{"compound": "Ta2C", "space_group": "P-3m1, #164", "system": "V_C–B complex, B next to 6 Ta, including the vacancy's formation, B taken from α-rhombohedral B, removed C referred to the pure element", "method": "PBEsol on rescaled r2SCAN geometries", "remark": "not checked against measurements", "dissolution energy neglecting zero-point vibrations [eV]": 0.72}
{"compound": "WSi2", "space_group": "I4/mmm, #139", "system": "interstitial vanadium", "method": "RPBE on r2SCAN geometries", "remark": "not checked against measurements; may not be converged with the cell's size", "solution energy of V relative to bulk V [eV]": 6.21}
{"compound": "Ni2Si", "space_group": "Pnma", "system": "Sb on Si's site", "method": "DFT-r2SCAN", "remark": "not checked against measurements", "solution energy of Sb relative to bulk Sb and bulk Si [eV]": 2.22}
{"compound": "RuAl", "space_group": "Pm-3m, #221", "system": "Bi at the Al position, rich limits set by the pure elements or spontaneous vacancies, ignoring other compounds", "method": "RPBE on r2SCAN geometries", "remark": "not checked against measurements", "heat of solution of bulk bismuth at the Ru-rich limit [eV]": 1.67, "heat of solution of bulk bismuth at the Al-rich limit [eV]": 2.94}
{"compound": "NbN", "space_group": "P-6m2, #187", "system": "interstitial Re", "method": "DFT-r2SCAN", "remark": "not checked against measurements", "solution energy of Re relative to bulk Re [eV]": 12.31}
{"compound": "MoSi2", "space_group": "I4/mmm, #139", "system": "Cr at the Si position", "method": "optB86b-vdW on r2SCAN geometries", "remark": "not checked against measurements; may not be converged with the cell's size", "solution energy of Cr relative to bulk Cr and bulk Si [eV]": 2.43}
{"compound": "WN", "space_group": "Pm-3m, #221", "system": "Os at the W position", "method": "PBEsol on r2SCAN geometries", "remark": "not checked against measurements", "solution energy of Os relative to bulk Os and bulk W [eV]": 1.75}
{"compound": "NiAl", "space_group": "Pm-3m, #221", "system": "Y at the Ni position, rich limits set by the pure elements or spontaneous vacancies, ignoring other compounds", "method": "RPBE on r2SCAN geometries", "remark": "not checked against measurements; may not be converged with the cell's size", "heat of solution of bulk yttrium at the Ni-rich limit [eV]": 3.52, "heat of solution of bulk yttrium at the Al-rich limit [eV]": 2.48}